Simulation summary

Task: estimate the result of a mean-field microkinetic model on rev-vdW-DF2 (worse than guessing on published processes) for MoSi2 growth on Si-terminated h-MoSi2(10-11) by thermal ALD with sequential MoOCl4 and SiH3Cl pulses (doses: 10 Pa for 2 s then 100 Pa for 10 s, with 5 s purges) (remark: this model missed its lab check; some by-products' volatility is assumed; whether it grows is reversed if a metal atom can join or leave the film with one halogen; saturation is unsure, as dense layers rebuild the surface; by-products leave only because the model's crowding weakens their binding; self-limited growth; the amount may depend on the film's assumed reach).
Answer: net Mo loading per cycle at T = 400 °C 0.25 atoms/nm² and net Si loading per cycle at T = 400 °C 0.51 atoms/nm²